First-principles data

formula	space group	functional	remark	mixing enthalpy with respect to R3m BeZn4Te5 and R3m BeHg4Te5 [meV per atom]
Be2Zn5Hg3Te10	#6	LC-ωPBE	doubtful: it includes the strain energy of another functional's geometry	2.157
BeZnHg3Te5	#6	HSE06	doubtful: it includes the strain energy of another functional's geometry	4.106